Simulation summary

[DFT (r2SCAN)] a-Ga-Zn-O (cation ratio Ga:Zn = 2:1), Ga atom (bonded to 4 O; 3.54 Å from the defect) at interstitial H (charge -1; as H on metal; nearest metals Ga at 1.5 Å, Ga at 3.3 Å, Zn at 3.3 Å, Ga at 3.3 Å and Ga at 3.4 Å) (remark: such values missed their lab check; a learned potential made the glass; usually not the lowest form at this charge; includes a lasting rearrangement of the glass): quadrupole coupling C_Q of ⁷¹Ga = 10.6 MHz, field-gradient asymmetry η = 0.06
[LAK on r²SCAN geometries] a-In–Ga–Zn–O with cation ratio In:Ga:Zn = 1:4:1, Ga atom (bonded to 5 O; 3.29 Å from the defect) at interstitial H (charge -1; as H on metal; nearest metals In at 1.8 Å, In at 3.0 Å, Ga at 3.1 Å, Ga at 3.2 Å and Ga at 3.2 Å) (remark: such values missed their lab check; a learned potential made the glass; usually not the lowest form at this charge; includes a lasting rearrangement of the glass): quadrupole coupling C_Q of ⁷¹Ga = -9.4 MHz
[LAK on r²SCAN geometries] amorphous Ga2O3, Ga atom (bonded to 4 O; 3.34 Å from the defect) at interstitial H (charge -1; as H on metal; nearest metals Ga at 1.7 Å, Ga at 1.9 Å, Ga at 2.8 Å, Ga at 3.2 Å and Ga at 3.3 Å) (remark: such values missed their lab check; a learned potential made the glass; usually not the lowest form at this charge): quadrupole coupling C_Q of ⁷¹Ga = -20.4 MHz
[DFT (r2SCAN)] a-In-Ga-O (cation ratio In:Ga = 1:5), Ga atom (with a share of the trapped electrons; neighbours O at 1.86, 1.91 and 1.98 Å; nearest metal Ga at 2.38 Å; 5.47 Å from the defect) at interstitial H (charge -1; as a hydroxyl; nearest metals Ga at 2.6 Å, Ga at 2.6 Å, Ga at 2.8 Å, Ga at 2.8 Å and In at 3.0 Å) (remark: such values missed their lab check; a learned potential made the glass; the structure isn't a minimum in HSE06; metals trap two of the electrons, and in HSE06 such forms are almost never as stable as charge +1; includes a lasting rearrangement of the glass): quadrupole coupling C_Q of ⁷¹Ga = 21.6 MHz, field-gradient asymmetry η = 0.55